Calculated properties

At the r2SCAN+rVV10 level, a T-phase (P42/nmc) ZrO2 (001) film with 6 layers of metal ions and vacuum on both sides (indexed on a 3.6 × 3.6 × 5.2 Å cell, with 2 H2O taken up on each face per 26 Å² cell) (remark: not checked against measurements; the film left that phase as it relaxed, and what it became depends on the search) shows a surface relaxation of the metal-layer spacing d_1,2 compared with the bulk crystal (first layer outermost, mean of both surfaces) of 3.6 %, a surface relaxation of the metal-layer spacing d_2,3 compared with the bulk crystal (first layer outermost, mean of both surfaces) of 3.0 % and a surface relaxation of the metal-layer spacing d_3,4 compared with the bulk crystal (first layer outermost, mean of both surfaces) of 3.1 %.

According to rev-vdW-DF2, the reaction Al(CH3CH(CH2)CH3)2* → Al(CH3CH(CH2)CH3)* + CH3CH(CH2)CH3* on Al-terminated RuAl(100) has an Al–C distance in the transition state, breaking bond of 3.29 Å, a magnitude of the TS imaginary frequency with the slab atoms held fixed of 31 cm⁻¹, a Bader charge on the adsorbate in the transition state (net) of -1.13 e and a zero-point energy contribution to the forward activation barrier of -0.04 eV.

At the GGA-PBEsol level, a single Au adatom at an A step (with a square microfacet) of Al(111) (remark: the same calculation in r2SCAN+rVV10 missed its lab check on metal adatoms) shows an adatom adsorption energy at the lower step edge, referenced to the isolated atom (negative if bound) of -4.572 eV.

At the rev-vdW-DF2 level, a single H atom adsorbed on a suspended 2H-WS2 monolayer (remark: such values missed their lab check) shows a (0/-1) charge transition level above the VBM of 1.65 eV, a (0/-1) charge transition level below the CBM of 0.21 eV and a (0/-1) charge transition level relative to the vacuum level of -4.28 eV.

At the ωB97M-V/C-PCM//B3LYP-D4 with no outer waters level, the aqueous equilibrium [Ru(H2O)6]³⁺ + C3H4N2 ⇌ [Ru(C3H4N2)(H2O)5]³⁺ + H2O (ligand, in any protonation state: imidazole) (remark: the same calculation in ωB97M-V/SMD missed its lab check) shows a log10 of the association constant at 25 °C of 15.9.

At the r²SCAN level, the 8 non-hydroxyl O atoms (those within 4 Å of the defect) at interstitial H (charge -1; as a hydroxyl; nearest metals In at 2.6 Å, Zn at 2.6 Å, In at 2.7 Å, Zn at 2.7 Å and In at 2.8 Å) in amorphous In-Ga-Zn-O (In:Ga:Zn = 5:1:6) (remark: not checked against measurements; a learned potential made the glass; the structure isn't a minimum in HSE06; it may ionize in a larger cell; metals trap two of the electrons, and in HSE06 such forms are almost never as stable as charge +1; without the cell's charged background, about 0.2 eV higher per unit of positive charge) shows an average defect-induced change in the initial-state O 1s binding energy of the same atoms of -0.02 eV.

At the r2SCAN-D4/SMD//B3LYP-D4 level, aqueous Sc-N scission with H3PO4 as the etching species (Sc(OH)2(H2O)-NHSc(OH)2(H2O) cluster for ScN) (3 further explicit waters, etchant at 1 mol/L, a path on which the metal first binds the new group) (remark: this method missed its lab check; no saddle was found, so a constrained structure stands in for it; includes the metal's uptake of water; the metal may hold too few waters; forms with a further bridge, which can be much lower, were left out) shows a ΔG‡ for Sc-N bond cleavage via TS3 measured from the separated reactants at 25 °C of -89.0 kJ/mol.

According to r2SCAN on HSE06 geometries, silicon incorporated on the hafnium sublattice in monoclinic HfO2 [P2_1/c] (charge +1, spin 1/2, about C1 symmetry) has a total spin-up minus spin-down population of the Hf atoms of -0.02 electrons, a total spin-up minus spin-down population of the O atoms of 1.03 electrons and a total spin-up minus spin-down population of the Si atoms of -0.01 electrons.

At the r2SCAN ΔSCF on HSE06 geometries level, an O atom (bonded to 2 Si at 1.64 Å with an angle of 134°; 3.1 Å from the defect's centre; 0.8 Å into the amorphous SiO2 from the Si/SiO2 interface at the channel's upper face) at interstitial H (charge -1; 2.2 Å into the amorphous SiO2 from the Si/SiO2 interface at the channel's upper face) in a stack of HfO2-on-SiO2 dielectric stack on the (001) surface of silicon (remark: atoms' shifts narrowly missed their lab check; one small model of the interface; includes a wider rearrangement of the stack) shows a defect-induced shift in the O 1s binding energy of the same atom of 0.01 eV.

At the PBE0-D3(BJ)//ωB97X-D3(BJ) level, the gas-phase DEA channel HONO + e⁻ → NO + OH⁻ (parent molecule: nitrous acid) (remark: not checked against measurements) shows an Eth (thermochemical, 0 K) of 0.51 eV.

According to r²SCAN, the complex formed by an oxygen vacancy defect and nitrogen incorporated on the oxygen sublattice in corundum (Al2O3) (charge +1, atom: N with 4 Al at 1.84 to 1.93 Å, part of the defect) has a ground-state q_Bader(N) of -2.31 e.

At the HSE level, phosphorus incorporated on the silicon sublattice in α-quartz O2Si [P3_221] (charge 0, spin 1/2, about C2 symmetry, nucleus: Si with 4 O at 1.61 Å, 4.63 Å from the atom with the most spin) (remark: this charge is never the stable one) shows a Voronoi spin population of the atom of 0.000 electrons.

According to r2SCAN on r2SCAN+rVV10 geometries, the reaction Al-O + NH3 → Al-NH2 + H-O of one molecule with one Al-O bond in a-HfAl2O5 (at one 1.83 Å bond picked for a low transition state and for a low product, with the attacked Al bonded to 4 O, and the leaving O to 2 Al and 1 Hf at angles of 109° and 132° to the bond) (remark: not checked against measurements; a learned potential made the glass; other bonds change too; the search is unsure in glasses with a metal) has a pre-reactive complex energy relative to the separated reactants (free molecule and empty glass) of 0.68 eV.

At the HSE06 + Boltzmann transport with a constant mean free path level, intermetallic LaSn2 [Cmmm] (r2SCAN structure, axes a < c < b) (remark: not checked against measurements) shows a three-axis average of the transverse orbital MR at a field-mean free path product of 100 T nm of 2.6 %, a three-axis average of the transverse orbital MR at a field-mean free path product of 1000 T nm of 50 %, a longitudinal orbital MR ratio [ρ(B) − ρ(0)]/ρ(0) at Bℓ = 100 T nm, three-axis mean of 1.1 % and a longitudinal orbital MR ratio [ρ(B) − ρ(0)]/ρ(0) at Bℓ = 1000 T nm, three-axis mean of 15 %.

According to vdW-DF2, SiMe3(NMe2) adsorbed on TiN(111), with a full layer of O in the places of the next N (coverage 1.08 per nm², intact) (remark: an idealized termination; a bond of the surface opens) has a shortest N_ads–Ti_surf bond distance of 2.18 Å.

At the r2SCAN+rVV10 level, the reaction Zr-O + H2O → Zr-OH + H-O of one molecule with one Zr-O bond in a-ZrSiO4 (at one 2.12 Å bond picked as typical, with the attacked Zr bonded to 7 O, and the leaving O to 3 Zr at angles of 109° and 132° to the bond, with the molecule beside it, before it reacts) (remark: a learned potential made the glass; other bonds change too) shows a Bader charge on Zr at the site of attack of 2.70 e, a Bader charge q(O) of the leaving atom of -1.30 e, a q_Bader(O of the molecule) of -1.36 e and a transferred-H Bader charge of 0.67 e.